1. Si, (311) surface plane, H-passivated thin film, t = 9.8 Å: rSCAN (remark: doubtful: it includes the strain energy of another functional's geometry) surface energy γ relative to the bulk crystal and gas-phase H2 0.340 J m-2
2. Ta3NbO10 (Amm2, #38), V_O (q = 0) (site 5 of 6), relative to the pure elements, supercell of 28 atoms: SevenNet-l3i5 (machine-learned potential) E_form 6.2 eV
3. BaCaAl7Ga (P2, #3): MACE-MPA-0 (machine-learned potential) atomic volume 22 Å^3/atom
4. Ga4AlP4As (Cm, #8): r2SCAN lattice constant a 12.89 Å, b 3.887 Å, unit cell dimension c 9.518 Å
5. InGa3S4, isolated sheet: PBE (remark: doubtful: it includes the strain energy of another functional's geometry) formation energy per atom -0.6 eV per atom
6. Al5GaN6, thin (10-10)-oriented layer, ~9 Å slab cut parallel to {11-20} of the hexagonal parent structure, with In occupying the outermost Al sites: HSE06@PBE valence band maximum below the vacuum level 5.9 eV
7. CoNi3Si4, thin (100)-oriented layer, roughly 8 angstroms thick, using the ordered phase's crystallographic axes, outermost silicon atoms replaced by germanium: PBE electronic density of states near the Fermi level (within about 0.2 eV) 0.441 states/eV per atom
8. ThPt2Si2 (Immm, #71), N_i (q = 0), -1.2% biaxial strain in the (100) plane, 25-atom supercell: r2SCAN electronic density of states near the Fermi level (within about 0.4 eV) 0.425 states/eV per atom
9. sinoite (Si2N2O), (110) surface plane, film thickness 9.3 Å: LDA E_surf 2.1 J m-2
10. In3Ga9TeSe2S9 (P31m): r2SCANh+D4 calculated band gap Eg 2.0 eV
11. La4N2S3 (Pnnm), (100) surface, 13.6 Å film: HSE03 (remark: doubtful: the cells may differ in a second way, such as a distortion that only some of them made, so their differences needn't come from the stated change) calculated band gap Eg 0.9 eV
12. 15R-SiC (R3m): HSE06@PBE calculated largest eigenvalue gap in the neighborhood of the Fermi level 2.893 eV, calculated E_gap (HOMO-LUMO) 2.893 eV [measured: band gap = 3.05 eV (15R, indirect, exciton gap)]